{"compound": "Al₃Ga₄InSe₈", "space_group": "P3m1", "system": "neutral antisite In on the Al sublattice (site 3 of 3), cell size N_atoms = 64", "method": "r2SCAN+D3(BJ)", "calculated maximum bandgap in the neighbourhood of the Fermi energy [eV]": 1.466, "calculated HOMO-LUMO gap [eV]": 1.466}
{"compound": "Zn₃Mg₂S₂Te₃", "space_group": "Cm", "system": "neutral Zn vacancy (site 2 of 3), cell size N_atoms = 30", "method": "HSE06", "calculated maximum bandgap in the neighbourhood of the Fermi energy [eV]": 2.279, "calculated HOMO-LUMO gap [eV]": 0.000, "net spin magnetization integrated over the cell [μ_B]": 0.000, "largest on-site spin moment [μ_B]": 0.000}